DFT results

antipolar Pbca-ZrO₂ with 6.25% of the host cations replaced by lanthanum and 1.56% of the oxygen sites left vacant to compensate, film constrained in plane to the (111) net of the polar phase, biaxially strained by 0%, own lowest-energy orientation, alloy modeled by one Zr₃₀La₂O₆₃ SQS
functional: GGA-PBEsol
remark: not checked against measurements
relative energy with respect to the ferroelectric Pca2_1 film: -4.4 meV per formula unit